Computed values

With G0W0+BSE, we obtain for TlAsF6 (thallium hexafluoroarsenate) (R-3m, No. 166) a lowest direct exciton binding energy of 2.366 eV, a first bright exciton energy EX of 7.073 eV and a BSE refractive index at 589 nm of 1.550.
Calculations on SrC2 (strontium carbide) (P4_2/mnm, No. 136) with evGW+BSE yield a lowest direct exciton binding energy of 0.651 eV and a BSE refractive index at 589 nm of 1.778.
Experiment gives SrWO4 (I41/a) a refractive index of 1.8719 (at 589 nm, along c). Calculations on SrWO4 (strontium tungstate) (P2/c, No. 13) with HSE06+BSE yield a lowest direct exciton binding energy of 1.616 eV, a first bright exciton energy EX of 3.553 eV and a BSE refractive index at 589 nm of 2.043.
With HSE06+BSE, we obtain for zinc-blende BeS (F-43m) (+1% uniaxial strain along [001]) a lowest direct exciton binding energy of 0.341 eV, a first bright exciton energy EX of 6.327 eV and a BSE refractive index at 589 nm of 2.500.
Calculations on Ca4Sc6O13 (I-43m) with HSE06+BSE yield a lowest direct exciton binding energy of 0.779 eV, a first bright exciton energy EX of 4.428 eV and a BSE refractive index at 589 nm of 1.831.
Calculations on Ca2Hf3O8 (C2/m) with HSE06+BSE yield a lowest direct exciton binding energy of 0.805 eV, a first bright exciton energy EX of 5.236 eV and a BSE refractive index at 589 nm of 2.011.
Calculations on KB2BiO6 (R-3) with HSE06+BSE yield a lowest direct exciton binding energy of 1.414 eV and a first bright exciton energy EX of 2.515 eV.
Calculations on Rb2LuAgCl6 (Fm-3m) with HSE06+BSE (remark: doubtful) yield a lowest direct exciton binding energy of 1.891 eV and a BSE refractive index at 589 nm of 1.819.
Calculations on KNa2SbO4 (I-42m, No. 121) with HSE06+BSE yield a lowest direct exciton binding energy of 1.470 eV, a first bright exciton energy EX of 3.563 eV and a BSE refractive index at 589 nm of 1.847.
Calculations on SiSe2 (silicon diselenide) (I-42d, No. 122) with G0W0+BSE yield a lowest direct exciton binding energy of 0.283 eV, a first bright exciton energy EX of 3.787 eV and a BSE refractive index at 589 nm of 2.557.
With HSE06+BSE, we obtain for LaScO2S (P4mm, No. 99) (remark: doubtful) a lowest direct exciton binding energy of 0.466 eV, a first bright exciton energy EX of 4.228 eV and a BSE refractive index at 589 nm of 2.322.
With HSE06+BSE, we obtain for Rb2TlSbO4 (Imm2, No. 44) a lowest direct exciton binding energy of 1.066 eV, a first bright exciton energy EX of 2.921 eV and a BSE refractive index at 589 nm of 2.148.
Calculations on RbNaCaH4 (I4mm) with G0W0+BSE yield a lowest direct exciton binding energy of 1.216 eV, a first bright exciton energy EX of 4.858 eV and a BSE refractive index at 589 nm of 1.737.
With HSE06+BSE, we obtain for Ba3SiSeS3O (R3m) a lowest direct exciton binding energy of 0.492 eV and a BSE refractive index at 589 nm of 2.425.
With HSE06+BSE, we obtain for CaH4Se2Br2 (C2/m, No. 12) a lowest direct exciton binding energy of 1.165 eV, a first bright exciton energy EX of 3.602 eV and a BSE refractive index at 589 nm of 1.932.
Calculations on Ag2CaSrCl6 (R3) with HSE06+BSE yield a lowest direct exciton binding energy of 0.926 eV and a BSE refractive index at 589 nm of 1.869.